Computed values

At the r2SCAN level, the (101) surface of Sc$_{2}$FeGa$_{8}$ in P4/mmm, #123 shows a surface formation energy of 1.21 J/m².

According to r2SCAN, the (100) surface of Mn$_{3}$Ni$_{12}$As in Im$\bar{3}$m, #229 has a surface formation energy of 2.29 J/m².

According to r²SCAN+rVV10, the (20-1) surface of Ta2VSe6 in C2/m has a surface formation energy of 0.17 J/m².

At the r2SCAN level, the (332) surface of PdTl$_{2}$ in I4/mcm, #140 shows a surface formation energy of 0.54 J/m².

According to r2SCAN, the (101) surface of TlCu$_{4}$Se$_{3}$ in P4/mmm, #123 has a surface formation energy of 0.29 J/m².

At the r2SCAN level, the (111) surface of CuPd$_{5}$Se$_{8}$ in F$\bar{4}$3m, #216 shows a surface formation energy of 0.52 J/m².

At the r2SCAN level, the (31$\bar{1}$) surface of Ti$_{2}$CuSi$_{2}$ in C2/m, #12 shows a surface formation energy of 1.90 J/m².

According to r2SCAN, the (100) surface of B1 SrTe has a surface formation energy of 0.33 J/m².

At the r2SCAN level, the (211) surface of TaPt in P4/mmm, #123 shows a surface formation energy of 2.76 J/m².

At the r²SCAN+rVV10 level, the (001) surface of β-GeSe$_{2}$ shows a surface formation energy of 0.11 J/m².

At the r2SCAN level, the (112) surface of TaNiP in Pnma, #62 (treated as non-magnetic) shows a surface formation energy of 1.74 J/m².

According to r2SCAN, the (01-12) surface of Ho2AuZn16 in R3m has a surface formation energy of 1.27 J/m².